## the gas-phase reaction TaF3 → TaF2 + F
RPBE//PBE0-D3(BJ) results
remark: a ground state's spin is unsure
reaction enthalpy at 298 K: 615.1 kJ/mol

## the gas-phase abstraction Zn(CH3)2 + OH → Zn(CH2)(CH3) + H2O
PBE0-D3(BJ)//ωB97X-D3(BJ) results
reaction enthalpy at 298 K: -70.5 kJ/mol

## gas-phase reaction Si(nBu)Cl3 → SiHCl3 + C4H8, C4H8: 1-butene
r2SCAN-D4//PBE0-D3(BJ) results
remark: not checked against measurements
reaction enthalpy at 298 K: 142.5 kJ/mol

## the gas-phase ligand exchange WOF4 + AlCl3 → WOClF3 + AlCl2F
ωB97M-V//ωB97X-D3(BJ) results
remark: not checked against measurements
reaction enthalpy at 298 K: 3.8 kJ/mol
Gibbs energy of reaction at 100 °C and 1 bar: -3.6 kJ/mol
Gibbs energy of reaction at 200 °C and 1 bar: -5.6 kJ/mol
Gibbs energy of reaction at 300 °C and 1 bar: -7.6 kJ/mol
Gibbs energy of reaction at 400 °C and 1 bar: -9.6 kJ/mol

## the gas-phase reaction PtCl2(CO)2 → PtCl2(CO) + CO
ωB97M-V//PBE0-D3(BJ) results
remark: not checked against measurements
reaction enthalpy at 298 K: 163.7 kJ/mol

## gas-phase reaction Rh(hfac)(chd) + H2 → RhH(chd) + Hhfac, chd: 1,3-cyclohexadiene, hfac: hexafluoroacetylacetonato
r2SCAN-D4//PBE0-D3(BJ) results
remark: not checked against measurements
reaction enthalpy at 298 K: 212.1 kJ/mol

## the gas-phase reaction CH2C(NH2)NH2 → CH2C(NH)NH2 + H
optB88-vdW//PBE0-D3(BJ) results
reaction enthalpy at 298 K: 348.2 kJ/mol

## gas-phase reaction Hf(N(CH3)2)3Cp + Si(NH2)4 → Hf(NHSi(NH2)3)(N(CH3)2)3 + CpH, second reactant: a molecular model of an amino group; surface modeled: silicon nitride
r2SCAN-D4//ωB97X-D3(BJ) results
remark: not checked against measurements; the new group bends back onto the metal, which a surface may not allow
reaction enthalpy at 298 K: 37.6 kJ/mol

## gas-phase reaction NbCl5 → NbCl4 + Cl
RPBE//PBE0-D3(BJ) results
remark: not checked against measurements
reaction enthalpy at 298 K: 275.9 kJ/mol

## gas-phase reaction AlH2Br → AlH + HBr
rev-vdW-DF2//PBE0-D3(BJ) results
remark: the same calculation in ωB97M-V missed its lab check
reaction enthalpy at 298 K: 261.6 kJ/mol

## gas-phase reaction GaH2(OH) → GaH + H2O
ωB97M-V//PBE0-D3(BJ) results
remark: not checked against measurements
reaction enthalpy at 298 K: 120.5 kJ/mol
Gibbs energy of reaction at 298 K and 1 bar: 83 kJ/mol
Gibbs energy of reaction at 500 K and 1 bar: 58 kJ/mol
Gibbs energy of reaction at 700 K and 1 bar: 33 kJ/mol

## gas-phase reaction CH3C(CH3)NC(CH3)O → CH3C(CH3)NH + CH2CO
PBE0-D3(BJ) results
remark: not checked against measurements
reaction enthalpy at 298 K: 131.2 kJ/mol
reaction entropy at 298 K and 1 bar: 153 J/(mol K)

## gas-phase reaction AlMe3 + H2S → AlMe2(SH) + CH4
r2SCAN-D4//PBE0-D3(BJ) results
remark: not checked against measurements
reaction enthalpy at 298 K: -126.0 kJ/mol

## gas-phase reaction Ir(MeCp)(chd) → Ir(cyclo[CH2CHCHCHCHCH])(MeCp) + H, chd: 1,3-cyclohexadiene
PBE0-D3(BJ) results
remark: not checked against measurements
reaction enthalpy at 298 K: 361.0 kJ/mol
reaction entropy at 298 K and 1 bar: 124 J/(mol K)

## gas-phase oxidative addition Rh(EtCp) + SiH4 → RhH(EtCp)(SiH3)
PBE0-D3(BJ)//ωB97X-D3(BJ) results
remark: the same calculation in ωB97M-V missed its lab check on transition metals' reaction enthalpies
reaction enthalpy at 298 K: -208.3 kJ/mol

## gas-phase reaction RhF$_{6}$ + N$_{2}$H$_{4}$ → Rh(NH$_{2}$NH)F$_{5}$ + HF
CCSD(T)//ωB97X-D3(BJ) results
remark: the same calculation in ωB97M-V missed its lab check on transition metals' reaction enthalpies; a species has a lower, rearranged form; a species is a high-lying quartet, not what would really form
reaction enthalpy at 298 K: -301.2 kJ/mol

## the gas-phase reaction GeEt4 + HF → GeEt3F + C2H6
ωB97M(2)//PBE0-D3(BJ) results
reaction enthalpy at 298 K: -96.3 kJ/mol

## gas-phase reaction NbCl4 → NbCl3 + Cl
ωB97M-V//PBE0-D3(BJ) results
remark: not checked against measurements
reaction enthalpy at 298 K: 396.1 kJ/mol

## the gas-phase reaction Co(acac)2 + H2O → Co(OH)(acac) + Hacac, acac: acetylacetonato
r2SCAN-D4//PBE0-D3(BJ) results
remark: not checked against measurements
reaction enthalpy at 298 K: 114.5 kJ/mol

## gas-phase reaction SiI3OCH(CH2N(CH3)2)(CH3) → SiI2OCH(CH2N(CH3)2)(CH3) + I
rev-vdW-DF2//PBE0-D3(BJ) results
reaction enthalpy at 298 K: 232.2 kJ/mol

## the gas-phase protolysis Ir(EtCp)(cod) + HCl → Ir(cod)Cl + EtCpH, EtCpH: 1-ethylcyclopentadiene, cod: 1,5-cyclooctadiene
ωB97M-V//ωB97X-D3(BJ) results
remark: this method missed its lab check on transition metals' reaction enthalpies
reaction enthalpy at 298 K: 116.3 kJ/mol
Gibbs energy of reaction at 100 °C and 1 bar: 93.1 kJ/mol
Gibbs energy of reaction at 200 °C and 1 bar: 86.8 kJ/mol
Gibbs energy of reaction at 300 °C and 1 bar: 80.6 kJ/mol
Gibbs energy of reaction at 400 °C and 1 bar: 74.6 kJ/mol

## gas-phase reaction La(OtBu)3 + H2O → La(OH)(OtBu)2 + tBuOH
ωB97M-V//PBE0-D3(BJ) results
remark: not checked against measurements
reaction enthalpy at 298 K: 7.9 kJ/mol
Gibbs energy of reaction at 298 K and 1 bar: -5 kJ/mol
Gibbs energy of reaction at 500 K and 1 bar: -16 kJ/mol
Gibbs energy of reaction at 700 K and 1 bar: -29 kJ/mol

## gas-phase reaction InF3 + H2O → InF2(OH) + HF
PBE0-D3(BJ) results
remark: not checked against measurements
reaction enthalpy at 298 K: 18.5 kJ/mol
reaction entropy at 298 K and 1 bar: 7 J/(mol K)

## the gas-phase reaction SiH3Ph → SiH2 + C6H6
PBE0-D3(BJ) results
remark: not checked against measurements
reaction enthalpy at 298 K: 236.0 kJ/mol
reaction entropy at 298 K and 1 bar: 140 J/(mol K)